Simulation summary

bare Pt(111), C atom (in CH3; bonded to 3 H, and to Pt of the surface; one of 2 alike) of reacted InMe3 (split into CH3In (on Pt) and 2 × CH3 (on Pt)), coverage 0.94 per nm² by PBEsol ΔSCF on r²SCAN+rVV10 geometries (remark: its lab check passed, but had no case like this; other products may be lower) -> core-level C 1s binding energy (from the Fermi level, calibrated to one measured line) 283.08 eV
(2×2)-O_fcc/Ir(111) at θ_O = 0.25, C atom (bonded to 3 H and Si) of intact adsorbed SiMeCl3, adsorbate coverage of 0.98 per nm² by PBEsol ΔSCF on r²SCAN+rVV10 geometries (remark: its lab check passed, but had no case like this; at best metastable, as a reacted form is lower) -> core-level C 1s binding energy (from the Fermi level, calibrated to one measured line) 284.35 eV
Al2O3 (amorphous, 7.2 surface OH per nm²), C atom (bonded to 2 C and Si) of intact adsorbed SiPh(OMe)3, adsorbate coverage of 0.45 per nm² by r²SCAN ΔSCF on r²SCAN+rVV10 geometries (remark: its lab check passed, but had no case like this; one small patch, and a learned potential made the glass; the surface is metastable, as it has a lower form) -> core-level C 1s binding energy (from the vacuum level of the adsorbate-free surface, calibrated to one measured line) 289.79 eV
W(001)/orthorhombic Hf0.5Zr0.5O2/W(001) stack with 6.0 extra O atoms per nm², added C atom (bonded to 4 W at 1.92 to 2.17 Å; in the electrode's outer plane that the polarization points towards) at C on O's site (in the electrode's outer plane that the polarization points towards) in a stack by LAK ΔSCF on r²SCAN geometries (remark: atoms' shifts narrowly missed their lab check; one small model of the interface; the stack has a lower, rebuilt form; atoms move off their sites; the oxide's binding energies are probably too high) -> core-level C 1s binding energy (from the Fermi level, calibrated to one measured line) 282.73 eV
bare RuAl(110), C atom (bonded to H and 2 C, and to Ru and Al of the surface) of intact adsorbed CoCp2, coverage 1.00 per nm² by RPBE ΔSCF on r²SCAN+rVV10 geometries (remark: its lab check passed, but had no case like this; partly dissociated, with a bond stretched by over 18%; may be in another magnetic state; at best metastable, as a reacted form is lower) -> core-level C 1s binding energy (from the Fermi level, calibrated to one measured line) 284.11 eV
bare InAs(110), C atom (in CH3; bonded to 3 H, and to In of the surface) of the adsorbed product of the step AlMe3 → AlMe2* + Me*, coverage 0.64 per nm² by HSE06 ΔSCF on r²SCAN+rVV10 geometries (remark: its lab check passed, but had no case like this; the product may have lower forms) -> core-level C 1s binding energy (from the vacuum level of the adsorbate-free surface, calibrated to one measured line) 287.69 eV
α-cristobalite SiO2(101) surface with 4.9 single silanol groups per nm², C atom (in C10H28GeO2SbSi2; bonded to 3 H and C; one of 2 alike) of the adsorbed product of the step O-Ge(OEt)3* + Sb(SiMe3)3 → O-Ge(OEt)2(Sb(SiMe3)2)* + SiMe3(OEt) (earlier: Ge(OEt)4 binds at O-H and loses OEt as EtOH), adsorbate coverage of 0.61 per nm² by r²SCAN ΔSCF on r²SCAN+rVV10 geometries (remark: its lab check passed, but had no case like this; the product may have lower forms; less sure, as electrons probably drifted into a level that the hole pulls down) -> core-level C 1s binding energy (from the vacuum level of the adsorbate-free surface, calibrated to one measured line) 290.31 eV
clean (10-10)-oriented GaN surface, C atom (bonded to H and 2 C; one of 4 alike) of intact adsorbed MgCp2, adsorbate coverage of 1.01 per nm² by PBEsol ΔSCF on r²SCAN+rVV10 geometries (remark: its lab check passed, but had no case like this; partly dissociated, with a bond stretched by over 18%) -> core-level C 1s binding energy (from the vacuum level of the adsorbate-free surface, calibrated to one measured line) 289.51 eV
Ta2O5 (amorphous, 4.7 surface OH per nm²), C atom (in C3H7AlO; bonded to 3 H and C; 1.6 Å above the adsorbate-free surface's top heavy atom) of the adsorbed product of the step O-H* + O-AlMe(OiPr)* → (O)2Al(OiPr)* + CH4 (earlier: AlMe2(OiPr) monomer binds at O-H and loses Me as CH4), adsorbate coverage of 0.79 per nm² by PBEsol ΔSCF on r²SCAN+rVV10 geometries (remark: its lab check passed, but had no case like this; one small patch, and a learned potential made the glass; the surface is metastable, as it has a lower form; the product may have lower forms) -> core-level C 1s binding energy (from the vacuum level of the adsorbate-free surface, calibrated to one measured line) 289.71 eV
hydroxylated wurtzite ZnO(0001) with a bridging OH density of 5.6 × 10¹⁴ cm⁻², C atom (in C7H19N2Sn; bonded to H, 2 C and Sn) of the adsorbed product of the step O-H* + Sn(iPr)(NMe2)3 → O-Sn(iPr)(NMe2)2* + HNMe2, adsorbate coverage of 0.92 per nm² by PBEsol ΔSCF on r²SCAN+rVV10 geometries (remark: its lab check passed, but had no case like this; the slab has an unscreened polarization field; the slab's own field lowers the top's lines by roughly 0.2 eV against the substrate's; the product may have lower forms) -> core-level C 1s binding energy (from the vacuum level of the adsorbate-free surface, calibrated to one measured line) 288.24 eV
hydroxylated monoclinic HfO2(-111) surface (2.3 terminal OH/nm², 2.3 bridging OH/nm²), C atom (in C16H41HfN4; bonded to 2 H, N and C; C-N 1.47 Å, C-C 1.52 Å; one of 5 alike) of reacted Hf(NEt2)4 (turned into C16H41HfN4 (with H from the slab, on O)), adsorbate coverage of 0.57 per nm² by PBEsol ΔSCF on r²SCAN+rVV10 geometries (remark: its lab check passed, but had no case like this; other products may be lower) -> core-level C 1s binding energy (from the vacuum level of the adsorbate-free surface, calibrated to one measured line) 290.24 eV
Ru(0001), with a quarter layer of O in hcp hollows (2×2), C atom (in C8H20N2Si; bonded to 3 H and C; C-C 1.52 Å) of reacted SiH2(NHtBu)2 (split into C8H20N2Si (on O and Ru) and 2 × H (on Ru)), coverage 0.57 per nm² by PBEsol ΔSCF on r²SCAN+rVV10 geometries (remark: its lab check passed, but had no case like this; other products may be lower) -> core-level C 1s binding energy (from the Fermi level, calibrated to one measured line) 284.25 eV
adsorbate-free Al (111) facet, C atom (bonded to 3 H and C; one of 4 alike) of intact adsorbed Si(OEt)4, adsorbate coverage of 0.91 per nm² by r²SCAN ΔSCF on r²SCAN+rVV10 geometries (remark: its lab check passed, but had no case like this; the hole is probably overscreened in this small cell; a charge-transfer final state, so the main line may lie higher) -> core-level C 1s binding energy (from the Fermi level, calibrated to one measured line) 286.47 eV
clean (100)-oriented MgO surface, C atom (bonded to 2 C and F, and to Mg of the surface) of intact adsorbed hexafluorobutadiene, adsorbate coverage of 0.71 per nm² by HSE06 ΔSCF on r²SCAN+rVV10 geometries (remark: its lab check passed, but had no case like this; at best metastable, as a reacted form is lower) -> core-level C 1s binding energy (from the vacuum level of the adsorbate-free surface, calibrated to one measured line) 290.36 eV
bare Pd(111), C atom (bonded to H and 2 C, and to 2 Pd of the surface) of intact adsorbed Ru(EtCp)2, coverage 0.95 per nm² by r²SCAN ΔSCF on r²SCAN+rVV10 geometries (remark: its lab check passed, but had no case like this; partly dissociated, with a bond stretched by over 18%) -> core-level C 1s binding energy (from the Fermi level, calibrated to one measured line) 284.08 eV
clean (100)-oriented TiN surface, C atom (in C4H10N; bonded to N and 3 C) of the adsorbed product of the step SiH2(NHtBu)2 → SiH2(NHtBu)* + NHtBu*, adsorbate coverage of 0.86 per nm² by PBEsol ΔSCF on r²SCAN+rVV10 geometries (remark: its lab check passed, but had no case like this; the program warned about the relaxation's electronic state; the product may have lower forms; the hole is probably overscreened in this small cell) -> core-level C 1s binding energy (from the Fermi level, calibrated to one measured line) 286.94 eV
adsorbate-free W (110) facet, C atom (bonded to O and W, and to 3 W of the surface; C-O 1.38 Å, C-W 2.59 Å, C-surface W 2.02 to 2.29 Å; one of 2 alike) of intact adsorbed W(CO)6, adsorbate coverage of 0.88 per nm² by r²SCAN ΔSCF on r²SCAN+rVV10 geometries (remark: its lab check passed, but had no case like this; partly dissociated, with a bond stretched by over 18%; at best metastable, as a reacted form is lower) -> core-level C 1s binding energy (from the Fermi level, calibrated to one measured line) 284.30 eV
hydroxylated β-Ga2O3(010), with 5.8 terminal OH and 5.8 bridging OH per nm², C atom (in C2H3O2; bonded to 2 O and C) of the adsorbed product of the step OH* + AcOH → OAc* + H2O, coverage 0.73 per nm² by r²SCAN ΔSCF on r²SCAN+rVV10 geometries (remark: its lab check passed, but had no case like this; the product may have lower forms; less sure, as electrons probably drifted into a level that the hole pulls down) -> core-level C 1s binding energy (from the vacuum level of the adsorbate-free surface, calibrated to one measured line) 293.83 eV
bare bixbyite In2O3(111), C atom (bonded to H and 2 O, and to O of the surface) of intact adsorbed HCOOH, coverage 0.56 per nm² by PBEsol ΔSCF on r²SCAN+rVV10 geometries (remark: at best metastable, as a reacted form is lower; a bond of the surface opens) -> core-level C 1s binding energy (from the vacuum level of the adsorbate-free surface, calibrated to one measured line) 293.26 eV
clean (10-10)-oriented AlN surface, C atom (in C6H14N; bonded to H, N and 2 C; one of 2 alike) of the adsorbed product of the step SiH3(NiPr2) → SiH3* + NiPr2*, adsorbate coverage of 1.08 per nm² by PBEsol ΔSCF on r²SCAN+rVV10 geometries (remark: its lab check passed, but had no case like this; the product may have lower forms) -> core-level C 1s binding energy (from the vacuum level of the adsorbate-free surface, calibrated to one measured line) 290.71 eV
clean diamond C(100)(2×1), symmetric-dimer reconstruction, surface C atom (bonded to H and 3 C; 0.1 Å above the adsorbate-free surface's top heavy atom) beside reacted AlMe2Cl (split into CH2AlCl (on C), CH3 (on C) and H (on C)), adsorbate coverage of 0.99 per nm² by HSE06 ΔSCF on r²SCAN+rVV10 geometries (remark: its lab check passed, but had no case like this; other products may be lower) -> core-level C 1s binding energy (from the vacuum level of the adsorbate-free surface, calibrated to one measured line) 290.51 eV, core-level C 1s binding-energy shift (relative to the substrate's own line) -0.49 eV
bare (010) surface of NiSi (space group Pnma, b < a and b < c), C atom (bonded to 3 H and N; one of 4 alike) of intact adsorbed Zr(NEtMe)4, adsorbate coverage of 0.44 per nm² by PBEsol ΔSCF on r²SCAN+rVV10 geometries (remark: its lab check passed, but had no case like this; the thin slab distorts; the surface is metastable, as it has a lower form; partly dissociated, with a bond stretched by over 18%) -> core-level C 1s binding energy (from the Fermi level, calibrated to one measured line) 285.26 eV
bare 4H-SiC(11-20), C atom (in CH3; bonded to 3 H, and to Si of the surface) of reacted InMe3 (split into CH3In (on C and Si), CH3 (on Si) and CH3 (on C)), adsorbate coverage of 0.93 per nm² by r²SCAN ΔSCF on r²SCAN+rVV10 geometries (remark: its lab check passed, but had no case like this; other products may be lower) -> core-level C 1s binding energy (from the vacuum level of the adsorbate-free surface, calibrated to one measured line) 288.70 eV, core-level C 1s binding-energy shift (relative to the substrate's own line) 0.89 eV, initial-state part of the C 1s shift (relative to the substrate's own line) -0.30 eV, final-state (screening) part of the C 1s shift (relative to the substrate's own line) 1.19 eV
bare Ta(110), C atom (in CH3; bonded to 3 H, and to 3 Ta of the surface; one of 2 alike) of the adsorbed product of the step AlMe2* → AlMe* + Me* (earlier: AlMe3 monomer dissociates at its bond to Me), coverage 0.81 per nm² by RPBE ΔSCF on r²SCAN+rVV10 geometries (remark: its lab check passed, but had no case like this; the product may have lower forms) -> core-level C 1s binding energy (from the Fermi level, calibrated to one measured line) 284.13 eV
adsorbate-free Rh (111) facet, C atom (bonded to O and 3 C) of intact adsorbed tBuOH, adsorbate coverage of 1.01 per nm² by r²SCAN ΔSCF on r²SCAN+rVV10 geometries (remark: its lab check passed, but had no case like this) -> core-level C 1s binding energy (from the Fermi level, calibrated to one measured line) 286.71 eV
adsorbate-free Ti (0001) facet, C atom (in C5HF4O2; bonded to 2 C and O, and to Ti of the surface) of reacted hexafluoroacetylacetone (enol) (split into C5HF4O2 (on Ti), 2 × F (on Ti) and H (on Ti)), adsorbate coverage of 0.84 per nm² by PBEsol ΔSCF on r²SCAN+rVV10 geometries (remark: its lab check passed, but had no case like this; other products may be lower) -> core-level C 1s binding energy (from the Fermi level, calibrated to one measured line) 286.46 eV
Si0.5Ge0.5(100) surface with OH bound to the Si atom and H to the Ge atom of each dimer, on alternating sides of the row, C atom (in C2H4; bonded to 2 H and C, and to Ge of the surface) of reacted C2H4 (inserted into a surface Ge-Si bond), adsorbate coverage of 0.82 per nm² by r²SCAN ΔSCF on r²SCAN+rVV10 geometries (remark: one random arrangement of the alloy; other products may be lower) -> core-level C 1s binding energy (from the vacuum level of the adsorbate-free surface, calibrated to one measured line) 288.54 eV
amorphous SiO2 on amorphous InGaZnO4 (model 2), added C atom (bonded to 3 O at 1.24 to 1.31 Å; 4.7 Å into the amorphous InGaZnO4 from the interface) at C on O's site with added F (charge +5; 4.4 Å into the amorphous InGaZnO4 from the interface) in a stack by HSE06 ΔSCF (remark: atoms' shifts narrowly missed their lab check; one small model of the interface; includes a wider rearrangement of the stack; an unsure alignment; atoms move off their sites) -> core-level C 1s binding energy (from the valence band maximum of amorphous InGaZnO4, calibrated to one measured line) 288.73 eV
Mo(110), with half a layer of O in threefold hollows (2×1), C atom (in C6H14N; bonded to 3 H and C; one of 4 alike) of the adsorbed product of the step SiH3(NiPr2) → SiH3* + NiPr2*, coverage 0.89 per nm² by r²SCAN ΔSCF on r²SCAN+rVV10 geometries (remark: its lab check passed, but had no case like this; the product may have lower forms) -> core-level C 1s binding energy (from the Fermi level, calibrated to one measured line) 284.25 eV
hydroxylated (-111) face of monoclinic-phase ZrO2 bearing 4.5 bridging OH groups per square nanometer, C atom (in C11H19O2; bonded to 4 C; one of 2 alike) of reacted 2,2,6,6-tetramethyl-3,5-heptanedione (enol) (split into C11H19O2 (on Zr) and H (on O)), adsorbate coverage of 0.56 per nm² by PBEsol ΔSCF on r²SCAN+rVV10 geometries (remark: its lab check passed, but had no case like this; other products may be lower) -> core-level C 1s binding energy (from the vacuum level of the adsorbate-free surface, calibrated to one measured line) 290.24 eV
hydroxylated h-La2O3(0001) with 10.0 OH nm⁻², C atom (in C12H29N3Ta; bonded to 2 H, N and C; 4.0 Å above the adsorbate-free surface's top heavy atom) of the adsorbed product of the step O-H* + Ta(NtBu)(NEt2)3 → O-Ta(NtBu)(NEt2)2* + HNEt2, adsorbate coverage of 0.83 per nm² by PBEsol ΔSCF on r²SCAN+rVV10 geometries (remark: its lab check passed, but had no case like this; one of several forms of this termination; the surface is metastable, as it has a lower form; the product may have lower forms; a little less sure, as it converged slowly) -> core-level C 1s binding energy (from the vacuum level of the adsorbate-free surface, calibrated to one measured line) 289.10 eV
adsorbate-free Si(100) with buckled Si-Si dimers in a p(2×2) arrangement, C atom (in C5H5Mg; bonded to H, 2 C and Mg; one of 5 alike) of the adsorbed product of the step MgCp2 → Mg(C5H5)* + C5H5*, adsorbate coverage of 0.85 per nm² by PBEsol ΔSCF on r²SCAN+rVV10 geometries (remark: its lab check passed, but had no case like this; the product may have lower forms) -> core-level C 1s binding energy (from the vacuum level of the adsorbate-free surface, calibrated to one measured line) 289.15 eV